Computed values

gas-phase DEA reaction GaH2Br + e⁻ → GaHBr + H⁻ by PBE0-D3(BJ)//ωB97X-D3(BJ) (remark: not checked against measurements) → E_th (thermochemical, 0 K) 2.56 eV
hexagonal wurtzite AlN containing boron on 8.33% of cation sites, arranged as whole columns along [0001], stress-free, Al44B4N48 cell by DFT (LDA) (remark: not checked against measurements) → a lattice parameter 3.047 Å, unit-cell edge c 4.868 Å